First-principles data

Task: estimate the r²SCAN+rVV10 result for the etch step (*Si)SiH3 + HF(g) → *SiH + SiH3F(g) (HF breaking the last Si-Si back bond) on Si(111) with one H on each top Si atom (A = 1.15 nm² per surface cell).
Answer: difference in zero-point energy between the transition state and the adsorbed state (TS minus adsorbed) -0.08 eV, zero-point energy correction to the transition-state energy, relative to the separated reactants -0.04 eV, ΔZPE of adsorption before reaction 0.04 eV and reaction ZPE change, ΔZPE_rxn (separated products minus separated reactants) 0.02 eV